SnPbGe₂Si₂ (space group P1) | DFT-PBE (remark: doubtful: it includes the strain energy of another functional's geometry) | energy of mixing from SnGeSi and PbGeSi in the Ima2 structure 15.05 meV/atom